First-principles data

We ran r2SCAN meta-GGA on near-interface C_Si–H complex in the SiO2/4H-SiC(11-20) system (interface 1, 2.3 Å inside the 4H-SiC) (remark: one site in one model; the same calculation in HSE06 missed its lab check) and found that its 0/-1 CTL referenced to the 4H-SiC VBM is 2.36 eV.